Calculated properties

| compound | symmetry | system | method | result |
|---|---|---|---|---|
| Zr2Co2Sn | - | (100)-oriented film, around 11 Å in thickness, indices relative to the ordered structure's axes, outermost Co exchanged for Fe | GGA-PBEsol | magnetic moment 0.19 Bohr magnetons per atom |
| rock-salt SnTe | Fm-3m | Ta substituting for Sn, 1 in 16 | GGA-PBEsol | ΔE_sub 2.45 eV |
| MgLa2N2 | I4/mmm | - | r²SCAN | N(E) within ~0.4 eV of EF 0.339 states/eV per atom |
| KGaPo2 | I4/mcm | - | HSE | calculated direct band gap 1.225 eV |